At the PBEsol level, rhombohedral SnZn4SeTe4 (R3m) shows a heat of formation of -0.2 eV per atom.
According to revPBE, orthorhombic Fe3Co2Mn (Cmmm) (remark: doubtful: it includes the strain energy of another functional's geometry) has a heat of formation of 0.0 eV per atom.
According to PET-MAD-S 1.6 (machine-learned potential), Pb2SSe (R-3m) has a polycrystalline shear modulus in the Voigt-Reuss-Hill approximation of 24.65 GPa, an isotropic Young's modulus in the Voigt–Reuss–Hill (VRH) scheme of 63.82 GPa, an elastic constant C11 of 83.78 GPa, an elastic constant C12 of 30.10 GPa, an elastic constant C13 of 41.97 GPa and an elastic constant C33 of 70.07 GPa.
At the PBE level, rhombohedral Cd3Zn2S4Se (R3m) shows a cell parameter a of 4.080 Å, a c of 50.68 Å, a crystallographic density D_x of 4.604 g cm⁻³ and a mean nearest-neighbour (NN) spacing of 2.480 Å.